DFT results

Within HSE06, the La$_\text{Hf}$-Nb$_\text{Hf}$ complex in monoclinic hafnium oxide (space group P2$_1$/c, monoclinic) (charge +2, spin 1, about C1 symmetry, nucleus: Hf with 7 O at 2.00 to 2.42 Å, 7.44 Å from the atom with the most spin) (remark: the isotropic part lacks core polarization) is found to have an A$_{iso}$(¹⁷⁷Hf) of -12.6 MHz and an axial part (A∥ − A$_{iso}$)/2 of the ¹⁷⁷Hf hyperfine tensor of 0.51 MHz.
Within ωB97M-V/C-PCM//B3LYP-D4, HF-assisted Ge–F bond hydrolysis in aqueous [GeF$_4$-F]⁻ (3 further explicit waters, etchant at 1 mol/L, associative path) (remark: this method missed its lab check; the change with temperature is unreliable) is found to have a log10 of the per-bond transition state theory rate in s⁻¹ at 80 °C in 1 M etchant of 3.2.
A C atom (in C2H5Al; bonded to 3 H and C) of reacted AlEt3 (split into C2H5Al (on Ga and N) and 2 × C2H5 (on Ga)) on pristine GaN (10-10) facet (coverage 1.01 per nm²) was studied in PBEsol ΔSCF on r²SCAN+rVV10 geometries (remark: its lab check passed, but had no case like this; other products may be lower), where its C 1s core-level binding energy (CLBE, from the surface's pre-adsorption vacuum level, aligned to one measured peak) equals 290.12 eV.
Within ωB97M-V/C-PCM//B3LYP-D4, Si–N bond cleavage in Si(OH)$_2$F-NHSiH$_3$ (a silicon nitride cluster model) by OH⁻ with N(CH$_3$)$_4$⁺ in aqueous solution (3 further explicit waters, etchant at 1 mol/L, its parts already together, associative path) (remark: this method missed its lab check) is found to have a TS4 Gibbs energy ΔG referenced to the separate reactants at 25 °C (Si–N bond rupture) of -10.3 kJ/mol and a Gibbs free energy of the product complex relative to the separated reactants at 25 °C of -56.4 kJ/mol.
A neutral S atom on Si's site in H-passivated Si(001)-(2×1) with −1.5% biaxial in-plane strain (2.29 nm² cell) was studied in rev-vdW-DF2//r²SCAN+rVV10 (remark: r2SCAN+rVV10 missed its lab check; the dopant has lost some of that site's bonds), where its segregation energy from layer 9 to layer 2, negative if favorable equals -0.12 eV.
Within PBEsol, ZnO (wurtzite), Ca content 25% of cation sites ((0001) film at +3% biaxial strain, one quasi-random Zn36Ca12O48 cell) (remark: not checked against measurements) is found to have an a-axis lattice constant of 3.466 Å and a c-axis length of 5.010 Å.
Within DD-PBE0 + transition-state theory with r²SCAN prefactors, interstitial H in amorphous In-W-Zn oxide (In:W:Zn = 3:1:2) (mean over sites) (remark: a learned potential made the glass; not checked against measurements; in r2SCAN it would probably ionise first at some sites) is found to have a log10 rate constant (s⁻¹) at 100 °C for M–H → M′–H transfer over the lowest barrier, q = -1 of 1.1, a log10 rate constant (s⁻¹) at 250 °C for M–H → M′–H transfer over the lowest barrier, q = -1 of 4.5 and a log10 rate constant (s⁻¹) at 400 °C for M–H → M′–H transfer over the lowest barrier, q = -1 of 6.4.
Within harmonic transition-state theory on r²SCAN+rVV10//rev-vdW-DF2, the reaction Ru(PhEt)(chd)* → Ru(cyclo[C(CH2CH2)CHCHCHCHCH])(chd)* + H* on Ru(10-15) (PhEt: ethylbenzene, chd: 1,3-cyclohexadiene) (remark: the same calculation in rev-vdW-DF2 missed its lab check on barriers; a bond is so stretched that an adsorbate may be little more than its pieces; an adsorbate's ring lies on the surface, and has nearly left its metal) is found to have a log10 k$_{fwd}$ (s⁻¹) at 200 °C of 8.2, a log10 k$_{fwd}$ (s⁻¹) at 300 °C of 8.9 and a log10 k$_{fwd}$ (s⁻¹) at 400 °C of 9.4.
Ti on Hf's site in HfZrO4 (space group P21) (an ordered alloy) was studied in r²SCAN with HSE06 band edges (remark: a charge may not be stable; the carriers may be the host's own; a further charge may be stable; this method missed its lab check), where its lowest thermodynamically stable charge state equals -4 e.
Bi_2/CH$_3$–Si(111) (one CH$_3$ on each top-layer Si atom) (unreacted with the surface) was studied in HSE06+D3(BJ)//r²SCAN+rVV10 (remark: the same calculation in r2SCAN+rVV10 missed its lab check), where its energy of the heaped or upright form relative to the flat-lying form equals 0.12 eV.
Within PBEsol on r²SCAN+rVV10 geometries, a perovskite-type CaTiO$_3$/CaHfO$_3$ superlattice with (110) interfaces (1 and 1 cation planes in turn, stress-free, space group P21/c, pseudocubic axes a ≤ b) (remark: this method missed its lab check) is found to have an a-axis high-frequency permittivity ε$_∞$ of 5.11, an ε^∞_bb of 5.05 and a high-frequency dielectric constant along c of 4.80.
Within optB88-vdW//rev-vdW-DF2, AlCl3* dissociation to AlCl2* and Cl* on the Al/Rh-terminated RhAl(110) surface with 15.8 preadsorbed Rh atoms per nm² (slab area 1.01 × 10⁻¹⁴ cm² per cell) (remark: the same calculation in rev-vdW-DF2 missed its lab check on clean surfaces' barriers; an adsorbed state may be short-lived) is found to have a barrier height from the adsorbed reactant to the transition state of 0.13 eV.
The reaction SiH2Cl* → SiH2* + Cl* (decomposition of an adsorbed fragment; the group's Cl moves to a surface Si atom that is three or more bonds from its site, and its Si atom bonds to a surface Si atom that is two bonds from its site) at the two atoms of one dimer (Si-SiH2Cl and Si-Cl) on otherwise clean Si(001)-2×1, with one Ge atom just under the site (2.36 nm² cell) was studied in RPBE//r²SCAN+rVV10 (remark: r2SCAN+rVV10 missed its lab check on barriers; a state with two lone dangling bonds may have a lower, spin-polarized form; the reference surface relaxed to a lower form), where its ΔE‡ equals 0.72 eV and its ΔE‡_rev equals 1.01 eV.
The band of the C-H stretch of CH2 bonded to two Mo and N (the lower in wavenumber of 2 such; one mode per cell) at the reacting site after the step NMe2* → MeN=CH2* + H* (earlier: NMe2 is adsorbed alone) on bare Mo(110) (1.1 nm² cell) was studied in PBEsol (remark: not checked against measurements; the product may have lower forms), where its infrared intensity per cell for polarization perpendicular to the surface equals 0.2 km/mol.
The Al$_\text{Sc}$-Vac$_\text{Sc}$ complex in cubic scandium oxide (in its lowest form at each charge) was studied in DD-r²SCAN (remark: the supercell may bias an open shell's anisotropy; not checked against measurements), where its P$_{min}$ (q = 0), lowest principal value of the elastic dipole tensor P$_{ij}$ (P > 0 for expansion) equals -11.2 eV, its intermediate eigenvalue of the elastic dipole tensor in charge state 0 (positive for lattice expansion) equals -4.7 eV and its maximum eigenvalue of the elastic dipole tensor P$_{ij}$ for q = 0 (positive = expansive) equals -1.8 eV.
An ordered monolayer of the sulfonic acid C18H38O3S (R-SO3H → RSO3* + ½ H2, R = octadecyl) on unmodified gold (111) was studied in rev-vdW-DF2 (remark: not checked against measurements; without the herringbone reconstruction; a small difference, which magnifies errors), where its reaction energy per additional molecule as coverage goes from 3.43 to 3.92 nm⁻² (negative if favourable) equals -1.6 eV and its reaction energy per additional molecule as coverage goes from 3.92 to 4.58 nm⁻² (negative if favourable) equals -2.1 eV.